Computed values

Crystal; Space group; Method; Result
Y2SnC; R-3m; DFT (LDA); near-Fermi-level density of states (DOS, window half-width ≈ 0.4 eV) 0.350 states/eV per atom
CoS2O6F2; P-3, #147; DFT (r2SCAN); largest on-site spin moment 2.687 Bohr magnetons